Computed values

Q: What does LDA give for Bi/Sc co-doped CaTiO3 perovskite (4 Bi replacing Ca and 4 Sc replacing Ti per 8 f.u.) (a single unstressed quasirandom cell of Cc symmetry, pseudocubic lattice parameters a ≤ b ≤ c) (remark: not checked against measurements; the perovskite cell's tilts and polarity may come from its cation order; includes local shifts around the defects)?
A: The average Ti polar off-centering along a is 0.097 Å, the mean Ti polar displacement ⟨ub⟩ is 0.097 Å and the mean Ti polar displacement ⟨uc⟩ is 0.142 Å.

Q: What does PBEsol give for La/Sc co-doped BaTiO3 perovskite (4 La replacing Ba and 4 Sc replacing Ti per 8 f.u.) (a single unstressed quasirandom cell of Cc symmetry, pseudocubic lattice parameters a ≤ b ≤ c) (remark: not checked against measurements; includes local shifts around the defects)?
A: The average Ti polar off-centering along a is 0.075 Å, the mean Ti polar displacement ⟨ub⟩ is 0.075 Å and the mean Ti polar displacement ⟨uc⟩ is 0.084 Å.

Task: estimate the LDA result for the anatase polymorph of TiO2 with 1 In and 1 Ta incorporated substitutionally at Ti sites for every 16 formula units (lowest-energy configuration found, zero stress, space group Pmm2, ideal anatase axes a ≤ b) (remark: not checked against measurements; functionals disagree on whether it's polar; includes local shifts around the defects).
Answer: average Ti polar off-centering along a 0.000 Å, mean Ti polar displacement ⟨ub⟩ 0.000 Å, mean Ti polar displacement ⟨uc⟩ 0.001 Å and ionic polarization calculated from formal charges 0.3 μC/cm2

Q: What does LDA give for a perovskite BaTiO3 supercell of 8 formula units with 1 Ti replaced by Zn and another 2 by Nb (lowest-energy configuration found, zero stress, space group Cm, pseudocubic axes with a ≤ b ≤ c) (remark: not checked against measurements; includes local shifts around the defects)?
A: The average Ti polar off-centering along a is 0.079 Å, the mean Ti polar displacement ⟨ub⟩ is 0.079 Å and the mean Ti polar displacement ⟨uc⟩ is 0.057 Å.

Q: What does r2SCAN+rVV10 give for the Ruddlesden–Popper (RP) compound Ba4Ti3O10 ((001) thin film, biaxial strain ε = -2%, Fmm2 symmetry, ideal Ruddlesden–Popper axes, a ≤ b) (remark: not checked against measurements; functionals disagree on whether it's polar)?
A: The average Ti polar off-centering along a is 0.024 Å, the mean Ti polar displacement ⟨ub⟩ is 0.024 Å and the mean Ti polar displacement ⟨uc⟩ is 0.000 Å.

Q: What does r2SCAN+rVV10 give for indium-doped TiO2 anatase with interstitial hydrogen (1 In in place of Ti and 1 H_int in 16 formula units) (minimum-energy configuration among those sampled, fully optimized, Pm symmetry, axes as in undistorted anatase, ordered a ≤ b) (remark: not checked against measurements; includes local shifts around the defects)?
A: The average Ti polar off-centering along a is 0.015 Å, the mean Ti polar displacement ⟨ub⟩ is 0.000 Å and the mean Ti polar displacement ⟨uc⟩ is 0.001 Å.

Q: What does r2SCAN+rVV10 give for a (111) superlattice composed of the perovskites CaTiO3 and CaHfO3 (2:2 layering, zero stress, Pc, pc axes labelled a ≤ b ≤ c) (remark: not checked against measurements)?
A: The average Ti polar off-centering along a is 0.018 Å, the mean Ti polar displacement ⟨ub⟩ is 0.008 Å, the mean Ti polar displacement ⟨uc⟩ is 0.008 Å and the ionic polarization calculated from formal charges is 0.1 μC/cm2.